Formula & System & Functional & Remark & Result \\
\hline
freestanding ($\bar{1}$11)-oriented monoclinic HfO$_2$ (P21/c) thin film with a thickness of 6 cation layers & bare, doped with 2 In for Hf and 1 O vacancy per 44 Å² cell, dopants in the second cation layer & r²SCAN+rVV10 & not checked against measurements; includes a move of the O vacancy to the surface & solution energy (taking up bixbyite In2O3 and giving off monoclinic HfO2) 0.735 eV per In; change on doping in the vacuum-level step (face near the dopants minus far face) -0.82 eV \\
isolated TiO$_2$(101) slab of 6 cation layers cleaved from bulk anatase (I41/amd) & 2×1 cell, bare, doped with 2 In for Ti and 1 O vacancy per 39 Å² cell, dopants in the outermost cation layer & LDA on r²SCAN+rVV10 geometries & not checked against measurements & solution energy (taking up bixbyite In2O3 and giving off rutile TiO2) 1.140 eV per In; change on doping in the vacuum-level step (face near the dopants minus far face) -0.56 eV \\